Simulation summary

HSE06 predicts that a neutral tellurium antisite on the sulfur site (Te_S) in ordered CdS₀.₂₅Se₀.₂₅Te₀.₅ [Amm2, no. 38] (32-atom cell) has a theoretical max. energy gap near E_F of 1.401 eV and a theoretical occupied-unoccupied gap of 1.401 eV.
MACE-MPA-0 (machine-learned potential) gives Pt₂ZnGe [P2₁/m, no. 11] an average volume per atom of 16.8 Å^3/atom.